Simulation summary

transition-state theory on rev-vdW-DF2//r²SCAN+rVV10 predicts that the reaction Si3H8(g) → SiH(SiH3)2* + H* (dissociative adsorption) at the two atoms of the upper terrace's last dimer (bare Si and bare Si) on clean 2×1-reconstructed Si(001) surface containing rebonded SB steps (periodic surface cell, 4.73 nm²) (remark: r2SCAN+rVV10 missed its lab check on barriers; the steps were kept buckled, though a level form with spins is lower in some methods) has a lg(k/s⁻¹), adsorbed state → TS, at 800 °C of 10.4 and a lg(k/s⁻¹), adsorbed state → TS, at 1000 °C of 10.7.